formula, system, method, remark, result
aqueous Si–N bond cleavage in Si(NHSiH₃)F₂-NHSiH₃ (Si3N4 cluster model) by H2O with the assistance of H₃PO₄, "explicit solvation by 3 further H2O, 1 mol dm⁻³ etchant, by an associative mechanism", PBE0-D3(BJ)/SMD//B3LYP-D4, this method missed its lab check; ωB97M-V's Si-N barriers are far below those from measured etch rates, "ΔG‡(25 °C, largest rise from reactants or any earlier minimum) 64.4 kJ/mol; log10 of the Eyring rate constant per bond (s⁻¹) at 25 °C and 1 M etchant 1.5"
2-atom Ta cluster on a free-standing MoS₂ monolayer with 1/16 of the top-layer S atoms removed, "lowest-energy geometry found, no chemical reaction with the support", DFT-PBEsol, the same calculation in r2SCAN+rVV10 missed its lab check; each separated part has a vacancy of its own; rests on an intact structure that is metastable against reacting with the surface; the program warned about an electronic state; the flat form isn't level, Eb/n relative to isolated adatoms (positive = attractive) -0.37 eV; E_detach (one atom to an isolated adatom) -0.74 eV
H-covered Si(110), "reaction Si3H8(g) + H* → Si2H5* + SiH4(g) (exchange with a surface group; the molecule's Si atom gives one of its own H atoms to the leaving group, and takes the surface's) at a surface Si atom, 1.25 nm² cell", ωB97M-V//r2SCAN+rVV10 with a CCSD(T) cluster correction, not checked against measurements, "adsorption energy before reaction (negative if bound) -0.41 eV; reaction energy after desorption of the gaseous product, relative to the separated reactants -0.31 eV; E(adsorbed products) − E(separated reactants), before desorption -0.50 eV; ΔE_des of the gaseous product 0.19 eV"
B-doped wurtzite AlN with B on 4.17% of cation sites, "(0001) film, equibiaxial strain +2%, one SQS realization (Al₄₆B₂N₄₈), single polarization domain", DFT-PBEsol, not checked against measurements, "piezoelectric coefficient e33 2.00 C m⁻²; piezoelectric coefficient e31 -0.52 C m⁻²; piezoelectric coefficient e15 -0.16 C m⁻²; e31,f -1.23 C m⁻²"
clean tungsten (110) surface, "reaction MoOF4 → MoOF3* + F* at a full inhibitor layer of acetic acid (bound by AcOH → C2H3O2* + ½ H2; 7.4 per nm²), 1.48 nm² surface unit cell", rev-vdW-DF2//r2SCAN+rVV10, "not checked against measurements; an unconfirmed saddle; its electronic state is in doubt; the adsorbed precursor is ionized, so this holds only at about one per cell; the inhibitors move aside, over an unknown barrier; the top may be a constrained point on the way into the layer", "ETS − EIS, with the adsorbed state as initial state (IS) 2.40 eV"
gaseous RuF(CO)3⁺, cation of: tricarbonylfluororuthenium, ωB97M-V//ωB97X-D3(BJ), -, ground state multiplicity M 1
"a-InGaZnO₄ (low density, 5.24 g/cc)", "O atom (bonded to 1 In and 2 Ga; 2.97 Å from the defect) at an O vacancy holding two H (charge 0; as two H on metals; the missing O was bonded to 2 Ga and 1 Zn; nearest metals Ga at 1.9 Å, Zn at 2.1 Å, Ga at 2.2 Å, In at 3.4 Å and Ga at 3.7 Å)", LAK on r2SCAN geometries, such values missed their lab check; a learned potential made the glass, ¹⁷O quadrupole coupling constant (C_Q) 2.84 MHz
CH₃CH₂C* dissociation to CH₃CHC* + H* on the NiSi(111) surface exposing both Ni and Si, -, RPBE//rev-vdW-DF2, -, transition-state energy relative to the adsorbed reactant 0.87 eV
CH₃CCH adsorbed on Si-terminated PtSi(011) (axes b < a < c), -, detailed balance with unit sticking on optB88-vdW//rev-vdW-DF2, the same calculation in rev-vdW-DF2 missed its lab check on binding energies, log10 k_des (s⁻¹) at 200 °C -5.5; log10 k_des (s⁻¹) at 300 °C -1.6; log10 k_des (s⁻¹) at 400 °C 1.2
gas-phase dissociation ZnMe2(NMe3) → ZnMe2 + NMe3, -, B2GP-PLYP-D3(BJ)//ωB97X-D3(BJ), not checked against measurements, bond dissociation energy (BDE) at 0 K 0.42 eV
"V–Kr pair (neutral atoms, isolated)", "vs. Ecm, classical scattering on the repulsive part of V(r), lowest state found", scalar-relativistic PBE0, not checked against measurements, transport cross-section σtr at E = 100 eV 4.12 Å²; transport cross-section σtr at E = 300 eV 2.47 Å²; transport cross-section σtr at E = 1000 eV 1.26 Å²; transport cross-section σtr at E = 3000 eV 0.615 Å²
surface reaction Ti(CH₃CH(CH₂)CH₃)Br₃(ads) → Ti(CH₃C(CH₂)CH₃)Br₃(ads) + H(ads) on Al-terminated Al₃Ti(110), -, rev-vdW-DF2, further bonds break past the saddle, C-H bond length in the transition state (breaking bond) 1.53 Å; magnitude of the TS imaginary frequency with the slab atoms held fixed 495 cm-1; transition-state net Bader charge of the adsorbate -1.42 e; zero-point energy correction to the forward activation energy -0.14 eV
polar orthorhombic (Pca21) HfO2 with C on 6.25% of the cation sites, "stress-free, one quasi-random Hf30C2O64 cell, single domain, axis 1 the long one and 3 along the polarization as counted from fluorite", DFT-HSE06, not checked against measurements, "piezoelectric strain constant d33 -0.1 pm/V; piezoelectric strain constant d31 -4.2 pm/V; piezoelectric strain constant d32 -1.7 pm/V; piezoelectric strain constant d15 -4.1 pm/V; piezoelectric strain constant d24 4.8 pm/V; thin-film piezoelectric coefficient d33,f along c, substrate-clamped -1.74 pm/V"
Ag adatom on a free-standing h-BN monolayer with a 21.8° 5-7 grain boundary with B-B bonds, "adsorption minimum, atom coming from beneath the sheet", r2SCAN+rVV10, -, Bader charge on the Ag atom 0.04 e; Hirshfeld spin moment of Ag 0.75 Bohr magnetons; total magnetic moment 1 Bohr magnetons; r_min(Ag–B) 2.59 Å
"TiO₂(001) (anatase, hydroxylated, terminal OH at 4.7 nm⁻²)", "C atom (in C2F3O2; bonded to 2 O and C) of the adsorbed product of the step OH* + CF3COOH → O2CCF3* + H2O, adsorbed at a surface density of 0.78 × 10¹⁴ per cm²", PBEsol ΔSCF on r2SCAN+rVV10 geometries, "not checked against measurements; the real surface's full reconstruction is left out; the product may have lower forms; less sure, as electrons probably drifted into a level that the hole pulls down", "BE(C 1s) − BE(C 1s, C bonded to 2 O and C in CF₃COOH gas) -1.90 eV"
a single Mo adatom on Ru(0001) with In in a quarter of its top layer, -, RPBE, not checked against measurements; the added element's arrangement is assumed, activation energy for adatom hopping along the easiest direction 1.968 eV; activation energy for adatom exchange with a surface atom 2.060 eV